- OH-covered Cu2O(100) (5.6 bridging OH per nm²), a model for native Cu oxide, reaction [C2H5O]* + HfCl4 → Cl* + [C2H5O]HfCl3 at a full inhibitor layer of ethanol (bound by EtOH + OH* → C2H5O* + H2O; 5.6 per nm²), 1.43 nm² supercell: HSE06-D3(BJ)//r2SCAN+rVV10 (remark: not checked against measurements; other bonds change too; the separated products may be too high) ΔE, separated reactants → separated products -0.68 eV
- the reaction CH3CH(CH3)O* → CH3C(CH3)O* + H* on Al-terminated Al3Ti(110): r2SCAN+rVV10//rev-vdW-DF2 (remark: not checked against measurements) ΔE_rxn (species adsorbed separately) 1.06 eV
- methylated amorphous SiO2 (a model of SiOCH), with 2.8 Si-CH3 and 1.4 OH per nm², reaction Ru(dmbd)(CO)3 → Ru(dmbd)(CO)2* + CO (Ru(dmbd)(CO)3 = tricarbonyl(2,3-dimethylbutadiene)ruthenium) at a full inhibitor layer of (dimethylamino)trimethylsilane (bound by SiMe3(NMe2) + H* → SiC3H9* + C2H7N; 0.7 per nm²), 1.45 nm² cell: HSE06-D3(BJ)//r2SCAN+rVV10 (remark: not checked against measurements; a product has no bond to the surface, and might desorb; one patch of a glass that a learned potential made; the slab may have a lower form) reaction energy from the separated reactants to the adsorbed products 0.99 eV, ΔE, separated reactants → separated products 1.18 eV
- CCCH2CH(O)O(ads) → CCCH2CHO(ads) + O(ads) on the W(110) surface: RPBE//rev-vdW-DF2 (remark: not checked against measurements) ΔE_rxn (species adsorbed separately) -0.71 eV
- otherwise clean Si(001)-(2×1) surface, reaction GeH3* → GeH2* + H* (decomposition of an adsorbed fragment; the group's H moves to a surface Si atom that is three or more bonds from its site, and its Ge atom bonds to a surface Si atom that is two bonds from its site) at the two atoms of one dimer (Ge-GeH3 and Ge-H), 2.36 nm² surface cell: HSE06-D3(BJ)//r2SCAN+rVV10 (remark: not checked against measurements; a bare dimer is flat rather than buckled in some state) reaction energy, E(products) − E(reactants) -0.75 eV, reaction energy for forming the product at the most favourable site found -1.01 eV
- bare Ru(0001), reaction RuO4 → RuO3* + O* at a full inhibitor layer of trimethylamine (bound by NMe3 → C3H8N* + ½ H2; 3.2 per nm²), less one molecule per cell,, 1.57 nm² cell: rev-vdW-DF2//r2SCAN+rVV10 (remark: not checked against measurements; its electronic state is in doubt) reaction energy from the separated reactants to the adsorbed products -4.70 eV
- *SiH2I → *SiH2 + *I on t-MoSi2(112) (tetragonal phase, Si-terminated): r2SCAN+rVV10//rev-vdW-DF2 (remark: not checked against measurements) ΔE_rxn (species adsorbed separately) -0.57 eV
- the reaction SiClN(C(CH3)(NCH(CH3)2))(CH(CH3)2)* → iPr-amd* + SiCl* on Ni-terminated δ-Ni2Si(100) (axes b < a < c), iPr-amd: N,N'-diisopropylacetamidinate: optB88-vdW//rev-vdW-DF2 (remark: not checked against measurements) ΔE_rxn (species adsorbed separately) 0.13 eV
- reaction Pt(CH3)(cod)* → Pt(CH3)* + cod* on Si-terminated PtSi(011) (axes b < a < c), cod: 1,5-cyclooctadiene: rev-vdW-DF2 (remark: this method puts whole depositions too far uphill) ΔE_rxn (species adsorbed separately) -0.33 eV
- β-Si3N4(0001) with surface group densities of 6.0 nm⁻² for NH2 and 6.0 nm⁻² for NH, etch step (*N)2(*NH)Zr(NH2) + HF(g) → (*N)2(*NH)ZrF + NH3(g) (HF replacing NH2; Zr in place of the reacting Si atom; the site also has a dative bond to *NH), 1.50 nm² surface cell: HSE06-D3(BJ)//r2SCAN+rVV10 with a ωB97M-V cluster correction (remark: not checked against measurements) E(separated products) − E(separated reactants) -1.38 eV, reaction energy before product desorption (relative to isolated reactants) -1.82 eV, energy required to desorb the volatile reaction product 0.44 eV
- otherwise H-covered 4H-SiC(0001) with bilayer steps, reaction CH3* + H* → CH4(g) (recombinative desorption) at two neighbouring atoms of a step's edge (C-CH3 and C-H), 2.62 nm² cell: HSE06-D3(BJ)//r2SCAN+rVV10 (remark: not checked against measurements; its electronic state is in doubt) pre-desorption reaction energy (to adsorbed products) 3.09 eV, energy needed to release the adsorbed product into the gas phase 0.18 eV
- CH3NH2(ads) → CH2NH2(ads) + H(ads) on TiN(100) with mixed N/Ti termination: optB88-vdW//rev-vdW-DF2 (remark: not checked against measurements) ΔE_rxn (species adsorbed separately) 0.99 eV
- CH3N(ads) → CH3(ads) + N(ads) on the Mo(111) surface: optB88-vdW//rev-vdW-DF2 (remark: not checked against measurements) ΔE_rxn (species adsorbed separately) -0.63 eV
- surface reaction RhF6* + AlCl2* ⟶ RhF5* + AlCl2F* on the Al/Rh-terminated RhAl(110) slab: RPBE//rev-vdW-DF2 (remark: this method puts whole depositions too far uphill) ΔE_rxn (species adsorbed separately) -3.75 eV
- bare Cu(111) slab, reaction phenol → OPh* + H* (by O-H scission), 0.88 nm² supercell: optB88-vdW//r2SCAN+rVV10 (remark: not checked against measurements) reaction energy from the separated reactants to the adsorbed products -0.45 eV
- CH3CH2CH2(ads) → CH3CHCH2(ads) + H(ads) on CoAl(110) with mixed Al/Co termination: RPBE//rev-vdW-DF2 (remark: not checked against measurements) ΔE_rxn (species adsorbed separately) -0.52 eV
- Ta(CH3O)(NH)* → Ta(CH3OH)N* on the N-terminated ε-TaN(10-11) surface: rev-vdW-DF2 (remark: this method puts whole depositions too far uphill) ΔE_rxn (species adsorbed separately) 1.27 eV
- otherwise H-terminated Si(001)-(2×1) with nonrebonded SB steps, reaction GeH2(g) → GeH2* (addition to dangling bonds; the Ge atom bridges the two sites) at two neighbouring atoms of a step's edge (bare Si and bare Si), 4.73 nm² surface cell: rev-vdW-DF2//r2SCAN+rVV10 (remark: not checked against measurements) reaction energy ΔE, separated reactants → product -3.20 eV
- fluorinated silica glass (SiOF) at 7 at.% F (simulated as Si36F8O68), reaction Si-O + H2 → Si-H + H-O of one molecule with one Si-O bond, on average for 3 bonds taken as representative: rev-vdW-DF2 on r2SCAN+rVV10 geometries (remark: the same calculation in r2SCAN+rVV10 missed its lab check on reaction energies; the glass is a bond-switching model) reaction energy ΔE referenced to the isolated molecule and the bare glass, negative if favorable 1.14 eV
- amorphous HfO2 with 6.7 OH per 100 Å² of surface, reaction [C6H13S]* + HfCp(NMe2)3 → NMe2* + [C6H13S]Hf(C5H5)(NMe2)2 (HfCp(NMe2)3 = (cyclopentadienyl)tris(dimethylamido)hafnium) at a full inhibitor layer of hexanethiol (bound by HexSH + OH* → C6H13S* + H2O; 4.2 per nm²), 1.19 nm² supercell: optB88-vdW//r2SCAN+rVV10 (remark: not checked against measurements; in the adsorbed product the ligand only bridges to the surface; one patch of a glass that a learned potential made; other bonds change too) reaction energy from the separated reactants to the adsorbed products 1.77 eV
- CH3NC(CH3)N* dissociation to CH3CNCH3* + N* over the Ru/Si-terminated CsCl-type RuSi(110) slab: RPBE//rev-vdW-DF2 (remark: not checked against measurements) ΔE_rxn (species adsorbed separately) 0.23 eV
- the reaction N(CH3)3* → CH3N(CH2)CH3* + H* on Al-terminated θ-CuAl2(001): r2SCAN+rVV10//rev-vdW-DF2 (remark: not checked against measurements) ΔE_rxn (species adsorbed separately) 0.30 eV
- the reaction Si(CH3)(OC(CH3)(CHC(CH3)(O)))* → acac* + SiCH3* on Ni(111), acac: acetylacetonate: RPBE//rev-vdW-DF2 (remark: not checked against measurements) ΔE_rxn (species adsorbed separately) 0.24 eV
- amorphous Al2O3 with 7.2 OH per nm², reaction C2H5S* + H2 → EtSH + H* at a full inhibitor layer of ethanethiol (bound by EtSH + OH* → C2H5S* + H2O; 4.5 per nm²), 1.11 nm² cell: ωB97M-V//r2SCAN+rVV10 (remark: r2SCAN+rVV10 missed its lab check on layers' densities and losses; one patch of a glass that a learned potential made; the slab has a lower form) reaction energy from the separated reactants to the adsorbed products 0.56 eV, ΔE, separated reactants → separated products 1.33 eV, energy cost of desorbing the volatile by-product 0.76 eV